Q: What does r2SCAN give for CdHgTe$_{2}$ (R3m, No. 160) (remark: without LO-TO splitting)?
A: The highest zone-center phonon frequency is 139 cm⁻¹.

Task: estimate the r2SCAN result for Na$_{2}$AgI$_{3}$ (Immm, No. 71).
Answer: mean electronic relative permittivity 3.984 and long-wavelength refractive index (mean over directions) 1.996

Q: What does HSE06 give for CoNiB2 (Amm2) (at 12 GPa)?
A: The volume is 7.4 Å³ per atom.

Q: What does vdW-DF3-opt2 give for MgCdHg$_{2}$Te$_{4}$ (P$\bar{4}$2m, No. 111) (remark: without LO-TO splitting)?
A: The highest zone-center phonon frequency is 242 cm⁻¹.

Task: estimate the rMS-RPBEl result for Ta2Nb5 (I4/mmm).
Answer: formation energy 0.00 eV per atom

Q: What does r2SCAN+rVV10 give for WZnAl2 (I-4m2) (+1% biaxial strain in the (001) plane)?
A: The density of states within about 0.2 eV of the Fermi level is 0.124 states/eV per atom, the energy relative to the unstrained cell is 3.341 meV/atom and the mean in-plane stress, positive in tension is 3.644 GPa.

Q: What does LAK give for ScAuO2 (P63/mmc) (-0.5% biaxial strain in the (0001) plane)?
A: The mean electron effective mass is 0.64 electron masses.

Q: What does PET-OMat-S (machine-learned potential) give for ZnCoB (P4/nmm, No. 129)?
A: The bulk modulus is 160 GPa.

Task: estimate the LDA result for GaAlN$_{2}$ (Cm, No. 8).
Answer: volume 10.7 Å³ per atom

Q: What does GFN1-xTB (tight binding) give for PbTe (P6$_{3}$/mmc, No. 194) (+2.4% isotropic strain within the (11$\bar{2}$0) plane)?
A: The lowest optical phonon at the zone centre (negative if imaginary) is 26.41 cm⁻¹.

Task: estimate the r2SCAN+D3(BJ)-ATM result for CuCd2InSe4 (Cm).
Answer: formation energy -0.61 eV per atom

Q: What does AM05 give for BaLu$_{2}$O$_{4}$ (Fd$\bar{3}$m, No. 227)?
A: The formation energy is -3.34 eV per atom.

Q: What does HISS give for keutschite (AgCu$_{2}$AsS$_{4}$)?
A: The calculated smallest direct gap is 2.198 eV and the hole mass (harmonic mean over directions) is 0.475 m_e.

Task: estimate the PBEsol result for Ti$_{4}$ZrMo$_{3}$C$_{4}$ (R3m, No. 160).
Answer: lowest optical phonon at the zone centre (negative if imaginary) 145.7 cm⁻¹

Q: What does PBEsol give for CrB-type NbB (Cmcm, No. 63)?
A: The density of states within about 0.2 eV of the Fermi level is 0.244 states/eV per atom and the mean Fermi velocity is 5.733 10⁵ m/s.

Task: estimate the MACE-MPA-0+D3(BJ) (machine-learned potential) result for CsRbH4P2 (Pm) (remark: doubtful: it relaxed to a cell whose proportions differ from the given one's by over 8%).
Answer: formation energy -0.36 eV per atom